| Formula | Symmetry | Functional | Unscreened free-carrier plasma energy ħω_p [eV] | Unscreened plasma energy (minimum over polarisation directions) [eV] | Energy of the lowest-lying plasmon [eV] | Solar absorptance αs (opaque) [%] | Luminous transmittance T_lum for a 10 nm thin film [%] | Width of the hyperbolic region [eV] |
|---|---|---|---|---|---|---|---|---|
| monoclinic Sc3Zn7Ga4 | C2/m | r²SCAN | 3.50 | 2.92 | 13.89 | 40 | 18 | 0.00 |